Simulation summary

compound & system & method & remark & result \\
\hline
ZrO₂ in the polar orthorhombic Pca2_1 structure with Al replacing 6.25% and Ce replacing 3.12% of the cations, charge-balanced by vacancies on 1.56% of the O sites & stress-free, one quasi-random Zr29Al2CeO63 cell, single domain, axis 1 the long one and 3 along the polarization as counted from fluorite & DFT (r2SCAN) & not checked against measurements & C11 309 GPa; C22 375 GPa; C33 369 GPa; C23 128 GPa; C13 100 GPa; C12 126 GPa \\
polar orthorhombic (Pca21) HfO2 with Be on 9.38% of the cation sites and compensating vacancies on 4.69% of the O sites & stress-free, one quasi-random Hf29Be3O61 cell, single domain, axis 1 the long one and 3 along the polarization as counted from fluorite & DFT-PBEsol & not checked against measurements; the polar phase is strongly distorted; a more distorted form of the stress-free polar phase is lower & C11 322 GPa; C22 357 GPa; C33 355 GPa; C23 116 GPa; C13 109 GPa; C12 119 GPa \\
Ca-doped polar orthorhombic Hf₀.₅Zr₀.₅O₂ (Pca2₁) with Ca on 9.38% of cation sites and charge-compensating vacancies on 4.69% of O sites & stress-free, one quasi-random Zr15Hf14Ca3O61 cell, single domain, axis 1 the long one and 3 along the polarization as counted from fluorite & DFT-PBEsol & not checked against measurements; a more distorted form of the stress-free polar phase is lower & C11 301 GPa; C22 336 GPa; C33 357 GPa; C23 124 GPa; C13 112 GPa; C12 138 GPa \\
wurtzite Al₀.₇₅Sc₀.₂₅N with 2.08% Zn and 2.08% Hf on the cation sublattice & stress-free, one quasi-random Al34Sc12HfZnN48 cell, single domain & DFT-PBEsol & not checked against measurements & C11 305 GPa; C12 145 GPa; C13 129 GPa; C33 221 GPa; C44 95 GPa \\
Mg-doped polar orthorhombic ZrO₂ (Pca2₁) with Mg on 6.25% of cation sites and charge-compensating vacancies on 3.12% of O sites & (001) film at +2% biaxial strain, one quasi-random Zr30Mg2O62 cell, single domain, axis 1 the long one and 3 along the polarization as counted from fluorite & r2SCAN+rVV10 & not checked against measurements & C11 234 GPa; C22 338 GPa; C33 347 GPa; C23 109 GPa; C13 71 GPa; C12 68 GPa \\
wurtzite AlN carrying Ti on the cation sublattice at 4.17% site occupancy and C on the anion sublattice at 4.17% site occupancy & stress-free, one quasi-random Al46Ti2C2N46 cell, single domain & DFT-PBEsol & not checked against measurements & C11 368 GPa; C12 139 GPa; C13 110 GPa; C33 333 GPa; C44 109 GPa \\
Ba-doped polar orthorhombic HfO₂ (Pca2₁) with Ba on 3.12% of cation sites and charge-compensating vacancies on 1.56% of O sites & (001) film at +2% biaxial strain, one quasi-random Hf31BaO63 cell, single domain, axis 1 the long one and 3 along the polarization as counted from fluorite & DFT (r2SCAN) & not checked against measurements & C11 159 GPa; C22 338 GPa; C33 337 GPa; C23 93 GPa; C13 30 GPa; C12 35 GPa \\
Y-doped polar orthorhombic ZrO₂ (Pca2₁) with Y on 6.25% of cation sites and charge-compensating vacancies on 1.56% of O sites & (001) film at -3% biaxial strain, one quasi-random Zr30Y2O63 cell, single domain, axis 1 the long one and 3 along the polarization as counted from fluorite & DFT (r2SCAN) & not checked against measurements & C11 432 GPa; C22 378 GPa; C33 416 GPa; C23 155 GPa; C13 141 GPa; C12 209 GPa \\
w-GaN:B with B at 25% of cation sites & stress-free, one quasi-random Ga36B12N48 cell, single domain & DFT-PBEsol & not checked against measurements & C11 410 GPa; C12 142 GPa; C13 103 GPa; C33 406 GPa; C44 110 GPa \\
wurtzite GaN with 16.7% Mg and 16.7% Zr on the cation sublattice & (0001) film at 0% biaxial strain, one quasi-random Ga32Mg8Zr8N48 cell, single domain & DFT (r2SCAN) & not checked against measurements & C11 280 GPa; C12 128 GPa; C13 108 GPa; C33 245 GPa; C44 78 GPa \\
polar orthorhombic ZrO₂ (space group Pca2_1) with 3.12% of the cations replaced by Mg and 3.12% by W & stress-free, one quasi-random Zr30MgWO64 cell, single domain, axis 1 the long one and 3 along the polarization as counted from fluorite & DFT (LDA) & not checked against measurements & C11 384 GPa; C22 383 GPa; C33 365 GPa; C23 128 GPa; C13 121 GPa; C12 157 GPa \\
polar orthorhombic HfO₂ (space group Pca2_1) with 6.25% of the cations replaced by Ca and 6.25% by Mo & stress-free, one quasi-random Hf28Ca2Mo2O64 cell, single domain, axis 1 the long one and 3 along the polarization as counted from fluorite & DFT (r2SCAN) & not checked against measurements & C11 308 GPa; C22 374 GPa; C33 375 GPa; C23 118 GPa; C13 87 GPa; C12 112 GPa \\